DFT results

Compound & System & Theory & Remark & (φ_n^top − φ_n^bottom)/e at zero displacement field [V] \\
\hline
slab of hexagonal wurtzite Al₀.₆₇Sc₀.₃₃N(0001) in contact on both sides with the (0001) surface of short-circuited ruthenium electrodes & 8 cation planes thick, ordered alloy with zigzag chains of the rarer cation, hcp Ru strained to fit the film, abrupt single-domain model, with 2/3 N added for each outermost cation at its top interface & r²SCAN+rVV10 & not checked against measurements; such voltages were far off in lab checks, mostly with the wrong sign & 0.75 \\